OH adsorbed on Rh(111) precovered with 11.9 F per nm², 1.01 nm² cell by r²SCAN+rVV10//rev-vdW-DF2 (remark: the same calculation in rev-vdW-DF2 missed its lab check on clean surfaces; the slab's lower magnetic state isn't used) => E_f (vs. H2O(g), H2(g)) 0.30 eV, adsorption energy relative to that on the clean surface (positive = destabilized) 0.48 eV
CH2CH2OH on O-precovered Ru(0001) (9.8 O/nm²), simulation cell of 1.02 nm² in the surface plane by RPBE//rev-vdW-DF2 (remark: the same calculation in rev-vdW-DF2 missed its lab check on clean surfaces) => formation energy taking CH4(g), H2O(g) and H2(g) as reference states 2.80 eV, adsorption energy relative to that on the clean surface (positive = destabilized) 0.30 eV
H_i near Al2O3/In-terminated InP(001), 1.5 Å into the InP from interface 2, the lower cation-terminated (001) face of InP against Al2O3, bonded to 1 P at charge +1, bonded to 2 In at charge -1, Fermi level at the VBM of InP, against H2 molecules by HSE (remark: one site in one model; not checked against measurements) => ΔHf (q = +1) -0.68 eV, ΔHf (q = 0) 1.09 eV, ΔHf (q = -1) 2.64 eV
oxygen interstitial close to the amorphous Al2O3/amorphous InGaZn4O7 interface, 0.3 Å into the amorphous Al2O3 from interface 2, bonded to 3 Al at charge 0, bonded to 3 Al at charge -2, Fermi level at the VBM of amorphous InGaZn4O7, against O2 molecules by HSE (remark: one site in one model; the defect moves or rebonds away from this site; not checked against measurements) => ΔHf (q = 0) 0.67 eV
gallium vacancy near the interface of SiO2 with the two polar faces of Al0.25Ga0.75N, 5.8 Å into the Al0.25Ga0.75N from interface 1, the metal face, (0001), of Al0.25Ga0.75N against SiO2, at a site bonded to 4 N, Fermi level at the VBM of Al0.25Ga0.75N, against α-Ga by HISS (remark: one site in one model; the defect moves or rebonds away from this site; not converged with the cell's size; an unsure charge correction; a hybrid's energy for a metal is a doubtful reference; not checked against measurements) => ΔHf (q = +4) 3.56 eV
V_O near the a-La2O3/a-SiO2 interface, d = 5.8 Å from interface 2 into a-SiO2, local coordination 2 × Si, EF = EV (a-La2O3), μ ref. O2 molecule by HISS (remark: one site in one model; not checked against measurements) => ΔHf (q = +1) 4.41 eV, ΔHf (q = 0) 6.27 eV
CF3C(O)CC(CF3)O on Al/Cu-terminated η2-CuAl(001) (axis setting b < c < a) by rev-vdW-DF2 (remark: this method missed its lab check) => formation energy referenced to gas-phase H2O, CH4, HF and H2 7.58 eV
interstitial F in amorphous Ga-Zn oxide (Ga:Zn = 2:1), at a site where it rests at charge -1 as a fluoride ion, with F bonded to Zn at 2.01 Å, Ga at 2.07 Å, Zn at 2.20 Å, Fermi level at the conduction band minimum, against ½F2 by HSE06 (relaxed in HSE06) (remark: a learned potential made the glass; not checked against measurements; one site in one model; includes a lasting rearrangement of the glass) => charged-state formation energy (q = -1) -3.54 eV
CH3CHI on acac-precovered Ir(111) (3.1 acac/nm²), 1.61 nm² cell, acac: acetylacetonate by optB88-vdW//rev-vdW-DF2 (remark: the same calculation in rev-vdW-DF2 missed its lab check on clean surfaces; the layer rearranges into a higher form than its reference, and a lower one may exist; the layer has a lower arrangement that the search missed; the search may have missed a lower arrangement of the layer) => formation energy taking CH4(g), HI(g) and H2(g) as reference states 1.97 eV
Pt(111) with adsorbed Al(CH3)F by rev-vdW-DF2 (remark: this method missed its lab check; a bond is so stretched that an adsorbate may be little more than its pieces; some starts fell apart, so it may be short-lived) => formation energy w.r.t. Al(s) + CH4(g) + HF(g) + H2(g) -3.12 eV
SiHI2_ad on the NiSi(111) facet terminated by both Ni and Si and already bearing PF3 at a surface density of 2.6 nm⁻², simulation cell of 1.16 nm² in the surface plane by optB88-vdW//rev-vdW-DF2 (remark: the same calculation in rev-vdW-DF2 missed its lab check on clean surfaces; an adsorbed state may be short-lived) => formation energy taking HI(g), SiH4(g) and H2(g) as reference states -2.57 eV, adsorption energy relative to that on the clean surface (positive = destabilized) 0.23 eV
Al(CH3)2 adsorbed on the Cl-precovered (6.6 nm⁻²), Al/Co-terminated CoAl(110) surface, simulation cell of 0.91 nm² in the surface plane by optB88-vdW//rev-vdW-DF2 (remark: the same calculation in rev-vdW-DF2 missed its lab check on clean surfaces) => reaction energy of formation from solid aluminum, gaseous CH4 and gaseous H2 -0.26 eV
Al(C2H5)(EtCp) adsorbed on Al-terminated NiAl(100) by RPBE//rev-vdW-DF2 (remark: the same calculation in rev-vdW-DF2 missed its lab check; an adsorbate's ring lies on the surface, and has nearly left its metal; some starts fell apart, so it may be short-lived) => reaction energy of formation from solid aluminum, gaseous CH4 and gaseous H2 8.83 eV
cyclo[C(CHCH2)CHCHCHCH] adsorbed on Ru/Si-terminated CsCl-type RuSi(110) precovered with 14.4 Si per nm², simulation cell of 0.97 nm² in the surface plane by r²SCAN+rVV10//rev-vdW-DF2 (remark: the same calculation in rev-vdW-DF2 missed its lab check on clean surfaces; the surface itself rearranges; the layer rearranges into a higher form than its reference, and a lower one may exist) => E_f (vs. CH4(g), H2(g)) 8.27 eV, adsorption energy relative to that on the clean surface (positive = destabilized) 0.33 eV
CH2OH adsorbed on a Si-terminated ZrSi2(021) slab (axes c < a < b) by rev-vdW-DF2 (remark: this method missed its lab check) => formation energy taking CH4(g), H2O(g) and H2(g) as reference states 0.30 eV
near-interface V_N, Si3N4 on the polar faces of Al0.25Ga0.75N, 5.0 Å into the amorphous Si3N4 from interface 1, the metal face, (0001), of Al0.25Ga0.75N against Si3N4, at a site bonded to 3 Si, Fermi level at the VBM of Al0.25Ga0.75N, against N2 molecules by HSE (remark: one site in one model; includes a wider rearrangement of the stack; not checked against measurements) => ΔHf (q = +1) -3.20 eV, ΔHf (q = 0) -0.59 eV, ΔHf (q = -1) 2.62 eV